DFT results

- single H2O inserted into amorphous In-Ga-Zn oxide (5:1:3 cation ratio) as an intact molecule or an OH pair, at a site beside a void where it rests at charge 0 as two hydroxyls, with O bonded to Zn at 2.06 Å, In at 2.23 Å, In at 2.24 Å, and O bonded to Zn at 2.08 Å, In at 2.15 Å, In at 2.51 Å: HISS (remark: a learned potential made the glass; not checked against measurements, and a related check on crystals missed; one site in one model) total energy of the two-hydroxyl configuration minus that of the molecular configuration -0.40 eV